First-principles data

| compound | symmetry | theory | density of states within about 0.2 eV of the Fermi energy [states/eV per atom] |
|---|---|---|---|
| Ti2Ni2Zn3 | R-3m | LDA | 0.438 |
| Pt5Al | Cmmm | r2SCAN+SOC | 0.763 |